{"formula": "Zr2NiGeSi", "sg": "C2/m", "case": "+1.2% biaxial strain in the (001) plane", "xc": "SevenNet-l3i5 (machine-learned potential)", "strain-induced change in total energy [meV atom⁻¹]": 3.510, "mean in-plane normal stress in the tension-positive convention [GPa]": 2.762}
{"formula": "AgCd2GaSe4", "sg": "Cm, No. 8", "case": "+1% (010) biaxial strain", "xc": "DFT (r2SCAN)", "strain-induced change in total energy [meV atom⁻¹]": 1.089, "mean in-plane normal stress in the tension-positive convention [GPa]": 0.742}
{"formula": "Mo4MnGaSe8", "sg": "F-43m, No. 216", "case": "-3% (111) biaxial strain", "xc": "CHGNet 0.3.0 (machine-learned potential)", "strain-induced change in total energy [meV atom⁻¹]": 10.18, "mean in-plane normal stress in the tension-positive convention [GPa]": -2.358}
{"formula": "In3Ga4BSb8", "sg": "P3m1, No. 156", "case": "-2.4% [11-20] uniaxial strain", "xc": "DFT (r2SCAN)", "strain-induced change in total energy [meV atom⁻¹]": 4.032, "axial stress under uniaxial loading (tensile positive) [GPa]": -1.864}
{"formula": "Po3AsP", "sg": "P2/c, No. 13", "case": "+2.25% (100) biaxial strain, out-of-plane dimension fixed", "xc": "SCAN+rVV10", "strain-induced change in total energy [meV atom⁻¹]": 9.108, "mean in-plane normal stress in the tension-positive convention [GPa]": 2.394}
{"formula": "Rh3IrAl4", "sg": "P4/mmm", "case": "-2% biaxial strain in the (110) plane", "xc": "CHGNet 0.3.0 (machine-learned potential)", "strain-induced change in total energy [meV atom⁻¹]": 8.659, "mean in-plane normal stress in the tension-positive convention [GPa]": -5.275}
{"formula": "BaTi2O5", "sg": "Pnma, No. 62", "case": "ε = +1.6% along [010], all other strain components zero", "xc": "PET-MAD-S 1.6 (machine-learned potential)", "strain-induced change in total energy [meV atom⁻¹]": 2.424, "axial stress under uniaxial loading (tensile positive) [GPa]": 3.463}
{"formula": "BaScAuTe3", "sg": "Cmcm, No. 63", "case": "-2.4% (001) biaxial strain", "xc": "DFT (r2SCAN)", "strain-induced change in total energy [meV atom⁻¹]": 11.26, "mean in-plane normal stress in the tension-positive convention [GPa]": -2.576}
{"formula": "In2TaNbO8", "sg": "P2, No. 3", "case": "+2.4% (010) biaxial strain", "xc": "DFT-PBEsol", "strain-induced change in total energy [meV atom⁻¹]": 11.46, "mean in-plane normal stress in the tension-positive convention [GPa]": 6.522}
{"formula": "Fe2Pd3Ni3", "sg": "Pmmm, No. 47", "case": "-3% (001) biaxial strain, out-of-plane dimension fixed", "xc": "MACE-MPA-0 (machine-learned potential)", "strain-induced change in total energy [meV atom⁻¹]": 30.89, "mean in-plane normal stress in the tension-positive convention [GPa]": -13.91}
{"formula": "Sc8AsPBi6", "sg": "Immm, No. 71", "case": "-1% (100) biaxial strain", "xc": "SevenNet-l3i5 (machine-learned potential)", "strain-induced change in total energy [meV atom⁻¹]": 1.459, "mean in-plane normal stress in the tension-positive convention [GPa]": -0.921}
{"formula": "stannite Cu2CdSnSe4", "sg": "I-42m", "case": "-1% uniaxial strain along [100]", "xc": "DFT (r2SCAN)", "strain-induced change in total energy [meV atom⁻¹]": 0.273, "axial stress under uniaxial loading (tensile positive) [GPa]": -0.341}
{"formula": "B7N4P3", "sg": "I-4m2, No. 119", "case": "+3% [100] uniaxial strain", "xc": "PET-MAD-S 1.6 (machine-learned potential)", "strain-induced change in total energy [meV atom⁻¹]": 10.06, "axial stress under uniaxial loading (tensile positive) [GPa]": 13.00}
{"formula": "Sm2CrMoO8", "sg": "I-4m2", "case": "+3% uniaxial strain along [001]", "xc": "MACE-MPA-0 (machine-learned potential)", "strain-induced change in total energy [meV atom⁻¹]": 8.451, "axial stress under uniaxial loading (tensile positive) [GPa]": 5.737}
{"formula": "Ge5Se7", "sg": "C2/m, No. 12", "case": "+1% [100] uniaxial strain", "xc": "DFT (r2SCAN)", "strain-induced change in total energy [meV atom⁻¹]": 0.272, "axial stress under uniaxial loading (tensile positive) [GPa]": 0.389}
{"formula": "Hf4ZrTi3O4", "sg": "Cm, No. 8", "case": "+1.6% (010) biaxial strain", "xc": "MACE-MPA-0 (machine-learned potential)", "strain-induced change in total energy [meV atom⁻¹]": 6.573, "mean in-plane normal stress in the tension-positive convention [GPa]": 4.441}
{"formula": "SrZrO3", "sg": "Pnma", "case": "+3% biaxial strain in the (100) plane, other dimensions held", "xc": "DFT-PBEsol", "strain-induced change in total energy [meV atom⁻¹]": 26.56, "mean in-plane normal stress in the tension-positive convention [GPa]": 9.700}
{"formula": "Ba2Ag4CuGe3", "sg": "P-4m2", "case": "+1.5% biaxial strain in the (001) plane, other dimensions held", "xc": "PET-OMAD-S (machine-learned potential)", "strain-induced change in total energy [meV atom⁻¹]": 3.823, "mean in-plane normal stress in the tension-positive convention [GPa]": 1.798}
{"formula": "In3Ga4SbAs6", "sg": "R3m, No. 160", "case": "+2% (0001) biaxial strain", "xc": "PET-OMAD-S (machine-learned potential)", "strain-induced change in total energy [meV atom⁻¹]": 7.029, "mean in-plane normal stress in the tension-positive convention [GPa]": 2.150}
{"formula": "Hf2Sn3S2Se8", "sg": "P3m1, No. 156", "case": "+3% (0001) biaxial strain", "xc": "PET-MAD-S 1.6+D3(BJ) (machine-learned potential)", "strain-induced change in total energy [meV atom⁻¹]": 18.21, "mean in-plane normal stress in the tension-positive convention [GPa]": 3.704}
{"formula": "SrHg2InBi", "sg": "C2/m, No. 12", "case": "-1% (010) biaxial strain", "xc": "DFT (r2SCAN)", "strain-induced change in total energy [meV atom⁻¹]": 0.950, "mean in-plane normal stress in the tension-positive convention [GPa]": -0.539}
{"formula": "Ti2InN", "sg": "P63/mmc", "case": "+1.6% biaxial strain in the (10-10) plane", "xc": "PET-MAD-S 1.6 (machine-learned potential)", "strain-induced change in total energy [meV atom⁻¹]": 5.740, "mean in-plane normal stress in the tension-positive convention [GPa]": 3.983}
{"formula": "hexagonal Na2CO3", "case": "-1.5% (0001) biaxial strain, out-of-plane dimension fixed", "xc": "DFT (r2SCAN)", "strain-induced change in total energy [meV atom⁻¹]": 3.003, "mean in-plane normal stress in the tension-positive convention [GPa]": -2.779}
{"formula": "Sr2Rh2GeSi", "sg": "P4mm", "case": "-1% biaxial strain in the (001) plane", "xc": "DFT (LDA)", "remark": "doubtful: it relaxed to a cell whose proportions differ from the given one's by over 8%", "strain-induced change in total energy [meV atom⁻¹]": 1.412, "mean in-plane normal stress in the tension-positive convention [GPa]": -1.298}
{"formula": "In2Ga5P6Sb", "sg": "R3m, No. 160", "case": "+0.75% (0001) biaxial strain", "xc": "DFT-PBEsol", "strain-induced change in total energy [meV atom⁻¹]": 1.051, "mean in-plane normal stress in the tension-positive convention [GPa]": 1.080}
{"formula": "InBi", "sg": "P4/nmm, No. 129", "case": "+4.5% (100) biaxial strain", "xc": "MACE-MPA-0 (machine-learned potential)", "strain-induced change in total energy [meV atom⁻¹]": 10.42, "mean in-plane normal stress in the tension-positive convention [GPa]": 1.129}
{"formula": "Rh2NiAl4", "sg": "R-3m, No. 166", "case": "-1.5% (0001) biaxial strain", "xc": "SevenNet-l3i5 (machine-learned potential)", "strain-induced change in total energy [meV atom⁻¹]": 4.246, "mean in-plane normal stress in the tension-positive convention [GPa]": -3.172}
{"formula": "Ba3Ag2Sb4", "sg": "C2/m", "case": "+1.5% shear strain between [001] and [010]", "xc": "PET-MAD-S 1.6 (machine-learned potential)", "strain-induced change in total energy [meV atom⁻¹]": 0.346, "shear component of the stress tensor [GPa]": 0.217}
{"formula": "Rb2PdH6", "sg": "Fm-3m", "case": "+1% biaxial strain in the (001) plane, other dimensions held", "xc": "DFT-PBEsol", "strain-induced change in total energy [meV atom⁻¹]": 0.348, "mean in-plane normal stress in the tension-positive convention [GPa]": 0.335}
{"formula": "C4H8N2O2Se", "sg": "P-1, No. 2", "case": "+1% (010) biaxial strain, out-of-plane dimension fixed", "xc": "r²SCAN+D3(BJ)", "strain-induced change in total energy [meV atom⁻¹]": 0.202, "mean in-plane normal stress in the tension-positive convention [GPa]": 0.331}
{"formula": "Ag2FeSnS4", "sg": "Fmm2, No. 42", "case": "-2% (001) biaxial strain", "xc": "SevenNet-0 (machine-learned potential)", "strain-induced change in total energy [meV atom⁻¹]": 2.435, "mean in-plane normal stress in the tension-positive convention [GPa]": -0.829}
{"formula": "Bi4STe5", "sg": "Cm, No. 8", "case": "sheared by +2.25% between the [010] and [001] axes", "xc": "rev-vdW-DF2", "strain-induced change in total energy [meV atom⁻¹]": 1.313, "shear component of the stress tensor [GPa]": 0.559}